[a search for other structures (r²SCAN+U, from learned potentials' guesses)] CeMnCl6 (space group P4_2nm, #102): height above the crystal of the lowest other structure that a search finds = -9 meV per atom
[a search for other structures (r²SCAN, from learned potentials' guesses)] MoCo (space group Cmme, #67): height above the crystal of the lowest other structure that a search finds = -72 meV per atom